First-principles data

Mo4S6TeSe (No. 1)
functional: r2SCAN0
calculated band gap: 2.17 eV

ScPd7Ga2 (No. 139)
functional: HISS
calculated band gap: 0.00 eV

Ba2Pt3, (110)-oriented slab, about 7 Å thick, with Pd for the outermost Pt
functional: DFT-PBEsol
calculated band gap: 0.00 eV

InGa2As2Sb (No. 44)
functional: DFT-PBEsol
calculated band gap: 0.00 eV

ZrW2MoN2 (No. 99), (110) surface, 6.4 Å film
functional: HSE12+SOC
calculated band gap: 0.00 eV

NaMn3O6 (C2/m), (010) surface, 8.4 Å film
functional: SOGGA
calculated band gap: 0.36 eV

SrPb2Se3 (No. 71)
functional: RS-DDH
calculated band gap: 1.71 eV

ScMo5 (No. 65), (100) surface, 11.1 Å film
functional: optPBE-vdW
calculated band gap: 0.00 eV